Computed values

Ba4SbTe2Br (I4/mmm), (100) surface, 10.3 Å film by GGA-PBEsol -> E_vac − E_VBM 3.2 eV
orthorhombic strontium magnesium oxide (SrMg₂O₃) (Immm), (100) surface, 10.0 Å thick film by GGA-PBEsol -> E_vac − E_VBM 4.5 eV
PbHfO3 (R-3), (11-20) surface, 11.3 Å film by GGA-PBEsol -> E_vac − E_VBM 5.9 eV
orthorhombic Al₂GaP₂As (Imm2), (010) surface, 3.9 Å thick film by GGA-PBEsol -> E_vac − E_VBM 5.6 eV
rhombohedral lanthanum oxide (La₂O₃) (R3̄c), (0001) surface, 7.7 Å thick film by PBEsol+D3(BJ) -> E_vac − E_VBM 3.2 eV
In2GaP2Sb (Imm2), (010) surface, 12.5 Å film by GGA-PBEsol -> E_vac − E_VBM 4.6 eV
Rb2Cu2ZrS4 (C2/m), (010) surface, 3.8 Å film by DFT-LDA -> E_vac − E_VBM 4.2 eV
Cs3ClBr2 (P-3m1), (10-10) surface, 4.3 Å film by HSE -> E_vac − E_VBM 5.7 eV
monoclinic calcium aluminum oxide (CaAl₂O₄) (P2₁/m), (010) surface, 7.5 Å thick film by GGA-PBEsol -> E_vac − E_VBM 5.5 eV
orthorhombic copper palladium bismuth selenide (CuPdBiSe₃) (P2₁2₁2₁), (010) surface, 11.9 Å thick film by HSE -> E_vac − E_VBM 5.6 eV
Bi₂Sb₂Se₃Te₃, point defect S(Se) (3-fold site) in a sheet, 1 out of 6 by LAK (remark: doubtful) -> E_vac − E_VBM 5.5 eV
rhombohedral manganese platinum sulfide (Mn₃PtS₈) (R3̄m), two-dimensional (2D) nanosheet, 2 monolayers by HISS -> E_vac − E_VBM 6.5 eV
Cu2SnTe3 (Imm2), (100) surface, 4.3 Å film by r2SCAN+SOC -> E_vac − E_VBM 4.7 eV
tetragonal lithium niobium oxide (Li₃NbO₄) (I4/mmm), (100) surface, 8.2 Å thick film by GGA-PBEsol -> E_vac − E_VBM 6.2 eV
orthorhombic Sn₄OF₆ (P2₁2₁2₁), (010) surface, 10.7 Å thick film by BLYP -> E_vac − E_VBM 5.5 eV
Sr3SiO (Pnma), (100) surface, 7.1 Å film by r2SCAN+rVV10 -> E_vac − E_VBM 2.1 eV
tetragonal RbSrCl₂Br (P4/mbm), (101) surface, 4.7 Å thick film by rMS-RPBEl -> E_vac − E_VBM 6.9 eV
orthorhombic BeCd₂SeTe₂ (Imm2), (010) surface, 8.5 Å thick film by GGA-PBEsol -> E_vac − E_VBM 5.0 eV
tetragonal YNbO₄, (001) surface, 13.6 Å thick film by GGA-PBEsol -> E_vac − E_VBM 7.3 eV
AcCN2F (P21/m), (010) surface, 12.3 Å film by HISS -> E_vac − E_VBM 5.6 eV
Bi₂Sb₂S₃Se₃, two-dimensional (2D) nanosheet by GGA-PBEsol (remark: doubtful) -> E_vac − E_VBM 5.6 eV
CdZn4Se2Te3 (R3m), (11-20) surface, 6.3 Å film by r²SCAN -> E_vac − E_VBM 5.7 eV
orthorhombic sodium calcium bismuth hydride (NaCa₃Bi₂H) (Immm), (010) surface, 9.4 Å thick film by DFT-LDA -> E_vac − E_VBM 2.5 eV
TlHClBr (Cm), (010) surface, 7.5 Å film by HSE -> E_vac − E_VBM 6.6 eV
trigonal Ga₂Al₂P₃As (P3m1), (112̄0) surface, 3.9 Å thick film by DFT-LDA -> E_vac − E_VBM 6.0 eV
In3Ga2As2Sb3 (R3m), (11-20) surface, 4.4 Å film by GGA-PBEsol -> E_vac − E_VBM 4.9 eV
tetragonal UNI (P4/nmm), two-dimensional (2D) nanosheet, 2 monolayers by HSE06+D3(BJ) -> E_vac − E_VBM 4.9 eV
rhombohedral magnesium tin fluoride (MgSnF₆) (R3̄), (112̄0) surface, 10.6 Å thick film by GGA-PBEsol -> E_vac − E_VBM 9.5 eV
monoclinic magnesium bismuth oxide (MgBi₂O₄) (C2/m), (010) surface, 8.4 Å thick film by DFT-LDA -> E_vac − E_VBM 5.5 eV
orthorhombic tungsten molybdenum telluride (WMoTe₄) (Cmm2), two-dimensional (2D) nanosheet, 2 monolayers by r²SCAN -> E_vac − E_VBM 4.9 eV
orthorhombic Cd₃S₂Te (Imm2), (100) surface, 6.4 Å thick film by r²SCAN -> E_vac − E_VBM 5.9 eV
tetragonal BaSr₃Sb₂O (I4mm), (100) surface, 12.4 Å thick film by TASK -> E_vac − E_VBM 1.7 eV